Relaxed structures from a DFT study of cyclo[C(CH2CH3)CH2CH2CH2CH] adsorbed on Ir(100)

They can include metastable forms and reference structures, such as a clean host or a free molecule. Learned potentials proposed many of the starting structures, and made any amorphous part.

A slab (C7H12Ir80), relaxed in rev-vdW-DF2 with the first 48 atoms held:
99
Lattice="10.9144 0 0 0 10.9144 0 0 0 25" pbc="T T F"
Ir 0 0 6
Ir 2.729 0 6
Ir 5.457 0 6
Ir 8.186 0 6
Ir 0 2.729 6
Ir 2.729 2.729 6
Ir 5.457 2.729 6
Ir 8.186 2.729 6
Ir 0 5.457 6
Ir 2.729 5.457 6
Ir 5.457 5.457 6
Ir 8.186 5.457 6
Ir 0 8.186 6
Ir 2.729 8.186 6
Ir 5.457 8.186 6
Ir 8.186 8.186 6
Ir 1.364 1.364 7.929
Ir 4.093 1.364 7.929
Ir 6.822 1.364 7.929
Ir 9.55 1.364 7.929
Ir 1.364 4.093 7.929
Ir 4.093 4.093 7.929
Ir 6.822 4.093 7.929
Ir 9.55 4.093 7.929
Ir 1.364 6.822 7.929
Ir 4.093 6.822 7.929
Ir 6.822 6.822 7.929
Ir 9.55 6.822 7.929
Ir 1.364 9.55 7.929
Ir 4.093 9.55 7.929
Ir 6.822 9.55 7.929
Ir 9.55 9.55 7.929
Ir 0 0 9.859
Ir 2.729 0 9.859
Ir 5.457 0 9.859
Ir 8.186 0 9.859
Ir 0 2.729 9.859
Ir 2.729 2.729 9.859
Ir 5.457 2.729 9.859
Ir 8.186 2.729 9.859
Ir 0 5.457 9.859
Ir 2.729 5.457 9.859
Ir 5.457 5.457 9.859
Ir 8.186 5.457 9.859
Ir 0 8.186 9.859
Ir 2.729 8.186 9.859
Ir 5.457 8.186 9.859
Ir 8.186 8.186 9.859
Ir 1.362 1.365 11.816
Ir 4.094 1.37 11.833
Ir 6.821 1.36 11.829
Ir 9.545 1.372 11.835
Ir 1.365 4.095 11.817
Ir 4.095 4.088 11.834
Ir 6.821 4.094 11.83
Ir 9.55 4.091 11.829
Ir 1.364 6.823 11.814
Ir 4.091 6.817 11.816
Ir 6.821 6.822 11.81
Ir 9.554 6.822 11.813
Ir 1.363 9.543 11.811
Ir 4.091 9.55 11.814
Ir 6.822 9.552 11.815
Ir 9.549 9.555 11.816
Ir 0.012 2.728 13.646
Ir 2.719 2.727 13.645
Ir 0.002 5.459 13.638
Ir 2.722 5.459 13.637
Ir 5.457 5.481 13.643
Ir 8.194 5.474 13.631
Ir -0.001 8.186 13.64
Ir 2.729 8.184 13.64
Ir 5.457 8.181 13.636
Ir 8.185 8.177 13.636
Ir 0.012 10.912 13.634
Ir 2.716 10.911 13.632
Ir 5.438 10.886 13.648
Ir 5.474 2.715 13.7
Ir 8.162 2.728 13.696
Ir 8.202 10.886 13.658
H 5.383 0.522 15.694
H 8.139 0.454 15.663
C 7.54 2.599 15.736
C 6.019 2.655 15.788
H 5.79 4.807 15.897
H 8.017 3.494 16.168
H 4.336 3.894 16.344
C 7.977 1.303 16.417
C 5.581 1.341 16.458
C 5.432 3.904 16.454
H 8.946 1.385 16.93
H 4.63 1.433 17.005
C 6.787 0.89 17.29
H 6.774 10.729 17.523
C 5.8 4.089 17.933
H 6.889 4.117 18.084
H 6.819 1.444 18.243
H 5.385 5.038 18.301
H 5.383 3.283 18.555

A slab (C7H12Ir80), relaxed in rev-vdW-DF2 with the first 48 atoms held:
99
Lattice="10.9144 0 0 0 10.9144 0 0 0 25" pbc="T T F"
Ir 0 0 6
Ir 2.729 0 6
Ir 5.457 0 6
Ir 8.186 0 6
Ir 0 2.729 6
Ir 2.729 2.729 6
Ir 5.457 2.729 6
Ir 8.186 2.729 6
Ir 0 5.457 6
Ir 2.729 5.457 6
Ir 5.457 5.457 6
Ir 8.186 5.457 6
Ir 0 8.186 6
Ir 2.729 8.186 6
Ir 5.457 8.186 6
Ir 8.186 8.186 6
Ir 1.364 1.364 7.929
Ir 4.093 1.364 7.929
Ir 6.822 1.364 7.929
Ir 9.55 1.364 7.929
Ir 1.364 4.093 7.929
Ir 4.093 4.093 7.929
Ir 6.822 4.093 7.929
Ir 9.55 4.093 7.929
Ir 1.364 6.822 7.929
Ir 4.093 6.822 7.929
Ir 6.822 6.822 7.929
Ir 9.55 6.822 7.929
Ir 1.364 9.55 7.929
Ir 4.093 9.55 7.929
Ir 6.822 9.55 7.929
Ir 9.55 9.55 7.929
Ir 0 0 9.859
Ir 2.729 0 9.859
Ir 5.457 0 9.859
Ir 8.186 0 9.859
Ir 0 2.729 9.859
Ir 2.729 2.729 9.859
Ir 5.457 2.729 9.859
Ir 8.186 2.729 9.859
Ir 0 5.457 9.859
Ir 2.729 5.457 9.859
Ir 5.457 5.457 9.859
Ir 8.186 5.457 9.859
Ir 0 8.186 9.859
Ir 2.729 8.186 9.859
Ir 5.457 8.186 9.859
Ir 8.186 8.186 9.859
Ir 1.36 1.365 11.833
Ir 4.09 1.363 11.815
Ir 6.83 1.367 11.818
Ir 9.557 1.366 11.833
Ir 1.363 4.089 11.835
Ir 4.094 4.095 11.808
Ir 6.822 4.091 11.812
Ir 9.549 4.094 11.834
Ir 1.356 6.815 11.832
Ir 4.091 6.828 11.808
Ir 6.822 6.826 11.809
Ir 9.56 6.815 11.836
Ir 1.364 9.546 11.817
Ir 9.551 9.546 11.816
Ir 4.096 9.551 11.814
Ir 6.817 9.55 11.812
Ir 5.457 0.001 13.64
Ir 2.754 2.721 13.645
Ir 5.447 2.729 13.631
Ir 2.756 5.478 13.627
Ir 5.458 5.458 13.635
Ir 8.165 5.48 13.628
Ir 0.002 8.195 13.649
Ir 2.731 8.191 13.634
Ir 5.457 8.185 13.638
Ir 8.185 8.187 13.635
Ir 2.731 10.907 13.638
Ir 8.182 10.895 13.634
Ir 10.913 10.901 13.645
Ir 8.142 2.717 13.661
Ir 10.897 2.728 13.715
Ir 0.013 5.415 13.719
H 8.426 3.218 15.496
H 2.597 3.259 15.714
C 10.622 3.214 15.811
C 0.032 4.695 15.767
H 10.139 5.339 16.149
H 2.045 5.622 16.068
C 9.218 2.82 16.243
H 9.13 1.724 16.266
H 1.01 1.509 16.378
C 1.361 4.877 16.521
C 1.979 3.482 16.633
C 0.784 2.54 16.684
H 2.678 3.371 17.474
H 8.666 4.522 17.514
H 1.127 5.259 17.534
C 8.713 3.425 17.56
H 0.403 2.495 17.724
H 7.704 3.051 17.78
H 9.37 3.14 18.396

A slab (C7H12Ir80), relaxed in rev-vdW-DF2 with the first 48 atoms held:
99
Lattice="10.9144 0 0 0 10.9144 0 0 0 25" pbc="T T F"
Ir 0 0 6
Ir 2.729 0 6
Ir 5.457 0 6
Ir 8.186 0 6
Ir 0 2.729 6
Ir 2.729 2.729 6
Ir 5.457 2.729 6
Ir 8.186 2.729 6
Ir 0 5.457 6
Ir 2.729 5.457 6
Ir 5.457 5.457 6
Ir 8.186 5.457 6
Ir 0 8.186 6
Ir 2.729 8.186 6
Ir 5.457 8.186 6
Ir 8.186 8.186 6
Ir 1.364 1.364 7.929
Ir 4.093 1.364 7.929
Ir 6.822 1.364 7.929
Ir 9.55 1.364 7.929
Ir 1.364 4.093 7.929
Ir 4.093 4.093 7.929
Ir 6.822 4.093 7.929
Ir 9.55 4.093 7.929
Ir 1.364 6.822 7.929
Ir 4.093 6.822 7.929
Ir 6.822 6.822 7.929
Ir 9.55 6.822 7.929
Ir 1.364 9.55 7.929
Ir 4.093 9.55 7.929
Ir 6.822 9.55 7.929
Ir 9.55 9.55 7.929
Ir 0 0 9.859
Ir 2.729 0 9.859
Ir 5.457 0 9.859
Ir 8.186 0 9.859
Ir 0 2.729 9.859
Ir 2.729 2.729 9.859
Ir 5.457 2.729 9.859
Ir 8.186 2.729 9.859
Ir 0 5.457 9.859
Ir 2.729 5.457 9.859
Ir 5.457 5.457 9.859
Ir 8.186 5.457 9.859
Ir 0 8.186 9.859
Ir 2.729 8.186 9.859
Ir 5.457 8.186 9.859
Ir 8.186 8.186 9.859
Ir 1.367 1.361 11.813
Ir 4.092 1.369 11.815
Ir 6.824 1.365 11.812
Ir 9.554 1.365 11.809
Ir 1.363 4.096 11.818
Ir 4.096 4.098 11.836
Ir 6.817 4.091 11.834
Ir 9.544 4.101 11.833
Ir 1.362 6.822 11.819
Ir 4.095 6.816 11.833
Ir 6.827 6.823 11.832
Ir 9.544 6.814 11.839
Ir 9.555 9.548 11.809
Ir 1.365 9.553 11.812
Ir 4.089 9.552 11.811
Ir 6.823 9.553 11.809
Ir -0.001 0 13.637
Ir 2.73 0 13.639
Ir 0.007 2.722 13.634
Ir 2.721 2.727 13.637
Ir 5.446 2.7 13.649
Ir 8.207 2.7 13.636
Ir 2.717 5.458 13.646
Ir 0.004 8.197 13.633
Ir 2.724 8.19 13.638
Ir 5.45 8.214 13.626
Ir 8.192 8.207 13.64
Ir 5.458 10.913 13.633
Ir 8.188 10.91 13.634
Ir 8.15 5.436 13.72
Ir 0.012 5.452 13.653
Ir 5.472 5.482 13.694
H 5.8 2.918 15.73
C 6.07 5.742 15.742
C 7.545 5.387 15.814
H 8.194 3.229 15.879
H 10.39 5.977 15.902
H 5.887 6.812 15.939
H 8.293 7.406 16.094
C 7.585 3.973 16.453
H 4.26 4.68 16.468
C 6.135 3.516 16.633
C 8.369 6.419 16.6
C 5.329 4.808 16.696
C 9.83 6.085 16.859
H 8.084 4.037 17.437
H 9.956 5.141 17.41
H 10.323 6.887 17.427
H 5.987 2.837 17.485
H 7.856 6.551 17.577
H 5.399 5.241 17.715

A slab (C7H12Ir80), relaxed in rev-vdW-DF2 with the first 48 atoms held:
99
Lattice="10.9144 0 0 0 10.9144 0 0 0 25" pbc="T T F"
Ir 0 0 6
Ir 2.729 0 6
Ir 5.457 0 6
Ir 8.186 0 6
Ir 0 2.729 6
Ir 2.729 2.729 6
Ir 5.457 2.729 6
Ir 8.186 2.729 6
Ir 0 5.457 6
Ir 2.729 5.457 6
Ir 5.457 5.457 6
Ir 8.186 5.457 6
Ir 0 8.186 6
Ir 2.729 8.186 6
Ir 5.457 8.186 6
Ir 8.186 8.186 6
Ir 1.364 1.364 7.929
Ir 4.093 1.364 7.929
Ir 6.822 1.364 7.929
Ir 9.55 1.364 7.929
Ir 1.364 4.093 7.929
Ir 4.093 4.093 7.929
Ir 6.822 4.093 7.929
Ir 9.55 4.093 7.929
Ir 1.364 6.822 7.929
Ir 4.093 6.822 7.929
Ir 6.822 6.822 7.929
Ir 9.55 6.822 7.929
Ir 1.364 9.55 7.929
Ir 4.093 9.55 7.929
Ir 6.822 9.55 7.929
Ir 9.55 9.55 7.929
Ir 0 0 9.859
Ir 2.729 0 9.859
Ir 5.457 0 9.859
Ir 8.186 0 9.859
Ir 0 2.729 9.859
Ir 2.729 2.729 9.859
Ir 5.457 2.729 9.859
Ir 8.186 2.729 9.859
Ir 0 5.457 9.859
Ir 2.729 5.457 9.859
Ir 5.457 5.457 9.859
Ir 8.186 5.457 9.859
Ir 0 8.186 9.859
Ir 2.729 8.186 9.859
Ir 5.457 8.186 9.859
Ir 8.186 8.186 9.859
Ir 1.363 1.365 11.817
Ir 4.098 1.372 11.833
Ir 6.826 1.364 11.833
Ir 9.548 1.368 11.836
Ir 1.366 4.094 11.818
Ir 4.099 4.085 11.839
Ir 6.819 4.096 11.83
Ir 9.549 4.087 11.832
Ir 1.365 6.826 11.813
Ir 4.088 6.818 11.812
Ir 6.819 6.824 11.809
Ir 9.556 6.824 11.81
Ir 1.363 9.547 11.815
Ir 4.088 9.55 11.811
Ir 6.819 9.551 11.812
Ir 9.551 9.555 11.815
Ir 0.015 2.729 13.646
Ir 2.721 2.727 13.647
Ir 0.005 5.461 13.637
Ir 2.722 5.46 13.636
Ir 5.454 5.484 13.644
Ir 8.196 5.487 13.625
Ir 2.73 8.185 13.639
Ir 5.455 8.185 13.634
Ir 8.185 8.186 13.634
Ir 10.913 8.186 13.639
Ir 0.006 10.912 13.638
Ir 2.722 10.913 13.635
Ir 5.438 10.888 13.635
Ir 8.194 10.887 13.648
Ir 5.492 2.713 13.712
Ir 8.174 2.751 13.694
C 7.609 3.024 15.746
H 7.742 0.177 15.783
C 6.123 2.729 15.802
H 5.388 0.61 15.859
H 7.841 4.086 15.938
H 5.35 4.759 15.896
C 6.006 1.329 16.455
H 9.364 1.868 16.46
H 4.215 3.527 16.46
C 5.28 3.812 16.489
C 7.433 0.81 16.665
C 8.308 2.06 16.702
H 5.469 1.415 17.416
H 7.54 0.153 17.54
H 8.279 2.509 17.715
C 5.71 4.135 17.927
H 6.743 4.51 17.965
H 5.055 4.914 18.343
H 5.64 3.255 18.584

A slab (C7H12Ir80), relaxed in rev-vdW-DF2 with the first 48 atoms held:
99
Lattice="10.9144 0 0 0 10.9144 0 0 0 25" pbc="T T F"
Ir 0 0 6
Ir 2.729 0 6
Ir 5.457 0 6
Ir 8.186 0 6
Ir 0 2.729 6
Ir 2.729 2.729 6
Ir 5.457 2.729 6
Ir 8.186 2.729 6
Ir 0 5.457 6
Ir 2.729 5.457 6
Ir 5.457 5.457 6
Ir 8.186 5.457 6
Ir 0 8.186 6
Ir 2.729 8.186 6
Ir 5.457 8.186 6
Ir 8.186 8.186 6
Ir 1.364 1.364 7.929
Ir 4.093 1.364 7.929
Ir 6.822 1.364 7.929
Ir 9.55 1.364 7.929
Ir 1.364 4.093 7.929
Ir 4.093 4.093 7.929
Ir 6.822 4.093 7.929
Ir 9.55 4.093 7.929
Ir 1.364 6.822 7.929
Ir 4.093 6.822 7.929
Ir 6.822 6.822 7.929
Ir 9.55 6.822 7.929
Ir 1.364 9.55 7.929
Ir 4.093 9.55 7.929
Ir 6.822 9.55 7.929
Ir 9.55 9.55 7.929
Ir 0 0 9.859
Ir 2.729 0 9.859
Ir 5.457 0 9.859
Ir 8.186 0 9.859
Ir 0 2.729 9.859
Ir 2.729 2.729 9.859
Ir 5.457 2.729 9.859
Ir 8.186 2.729 9.859
Ir 0 5.457 9.859
Ir 2.729 5.457 9.859
Ir 5.457 5.457 9.859
Ir 8.186 5.457 9.859
Ir 0 8.186 9.859
Ir 2.729 8.186 9.859
Ir 5.457 8.186 9.859
Ir 8.186 8.186 9.859
Ir 1.361 1.369 11.808
Ir 4.097 1.369 11.807
Ir 6.834 1.351 11.848
Ir 9.539 1.351 11.841
Ir 1.365 4.096 11.813
Ir 4.092 4.096 11.812
Ir 6.823 4.093 11.816
Ir 9.549 4.095 11.816
Ir 1.363 6.817 11.808
Ir 4.092 6.817 11.809
Ir 6.823 6.829 11.825
Ir 9.54 6.838 11.828
Ir 1.361 9.552 11.807
Ir 4.094 9.551 11.804
Ir 6.827 9.551 11.838
Ir 9.548 9.556 11.838
Ir 0.04 0.013 13.645
Ir 2.728 0.001 13.625
Ir 0.008 2.739 13.634
Ir 2.726 2.728 13.636
Ir 5.443 2.745 13.634
Ir 8.194 2.751 13.639
Ir 0.001 5.456 13.636
Ir 2.728 5.457 13.635
Ir 5.456 5.458 13.638
Ir 8.186 5.456 13.641
Ir 0.032 8.17 13.629
Ir 2.73 8.189 13.632
Ir 5.431 8.177 13.629
Ir 5.413 10.906 13.64
Ir 8.189 8.167 13.687
Ir 8.172 0.035 13.808
C 8.243 9.488 15.677
H 10.837 10.792 15.727
H 5.725 10.848 15.775
C 7.908 0 15.929
H 6.372 2.424 15.926
H 10.204 8.437 15.936
H 7.388 8.809 15.856
C 9.54 9.18 16.426
C 6.523 0.318 16.475
H 9.308 1.631 16.455
C 10.209 10.533 16.634
C 9.051 0.604 16.756
C 6.243 1.772 16.816
H 5.21 1.897 17.17
H 9.251 8.737 17.399
H 6.386 10.611 17.385
H 0.004 10.558 17.473
H 6.924 2.151 17.593
H 8.714 0.645 17.811
